{"formula": "TaMo2ReS8", "sg": "P2/m, monoclinic", "case": "P = 4.5 GPa", "xc": "DFT-LDA", "electronic density of states near the Fermi level (within about 0.4 eV) [states/eV per atom]": 0.497}
{"formula": "ZrNbGe2", "sg": "Immm, orthorhombic", "xc": "PW91", "electronic density of states near the Fermi level (within about 0.4 eV) [states/eV per atom]": 0.488}
{"formula": "Hf2ZrCN2", "sg": "Pm, monoclinic", "xc": "DFT (PBEsol)", "electronic density of states near the Fermi level (within about 0.4 eV) [states/eV per atom]": 0.269}
{"formula": "HfNbGe2O8", "sg": "P-4m2, tetragonal", "xc": "DFT (PBE)", "electronic density of states near the Fermi level (within about 0.4 eV) [states/eV per atom]": 0.177}
{"formula": "MgSb2O5", "sg": "Cmcm, orthorhombic", "xc": "DFT (PBEsol)", "electronic density of states near the Fermi level (within about 0.4 eV) [states/eV per atom]": 0.210}
{"formula": "MgZr11Si8", "sg": "P4/m, tetragonal", "case": "keeping the MgTi11Si8 lattice", "xc": "DFT (PBE)", "electronic density of states near the Fermi level (within about 0.4 eV) [states/eV per atom]": 0.510}
{"formula": "Hf3Zr2TiN6", "sg": "C2/m, monoclinic", "xc": "DFT (PBE)", "electronic density of states near the Fermi level (within about 0.4 eV) [states/eV per atom]": 0.340}
{"formula": "HfFe6Ga6", "sg": "Immm, orthorhombic", "case": "(001) plane strained biaxially by +3%", "xc": "LAK", "electronic density of states near the Fermi level (within about 0.4 eV) [states/eV per atom]": 0.378, "spin polarisation near the Fermi level [%]": 2.56, "maximum local spin moment [μB]": 2.594}
{"formula": "Ti3Ta3Al2C4", "sg": "P-3m1, trigonal", "xc": "DFT (PBE)", "electronic density of states near the Fermi level (within about 0.4 eV) [states/eV per atom]": 0.312}
{"formula": "NbW2ReS8", "sg": "Pmm2, orthorhombic", "case": "(010) plane strained biaxially by -1.6%", "xc": "rev-vdW-DF2", "electronic density of states near the Fermi level (within about 0.4 eV) [states/eV per atom]": 0.387, "strain energy Es [meV per atom]": 7.177, "average in-plane normal stress (+ tensile, − compressive) [GPa]": -3.586}
{"formula": "ordered VTa0.5Nb0.5O4", "sg": "C2/m, monoclinic", "case": "(100) plane strained biaxially by -3%", "xc": "DFT-LDA", "electronic density of states near the Fermi level (within about 0.4 eV) [states/eV per atom]": 0.559, "spin polarisation near the Fermi level [%]": 53.15, "maximum local spin moment [μB]": 1.282, "strain energy Es [meV per atom]": 14.70, "average in-plane normal stress (+ tensile, − compressive) [GPa]": -7.175}
{"formula": "Li2Au3Cl6", "sg": "C2/m", "case": "at 3 GPa", "xc": "PBEsol+D3(BJ)", "remark": "doubtful", "electronic density of states near the Fermi level (within about 0.4 eV) [states/eV per atom]": 0.350}